With r²SCAN, we obtain for trigonal Ba2AlAu (#156) (at the lattice parameters of Ba2MgAu) a resistivity times mean free path, ρλ (in the basal plane) of 26.00 10⁻¹⁶ Ω m² and a resistivity times mean free path, ρλ (along c) of 28.77 10⁻¹⁶ Ω m².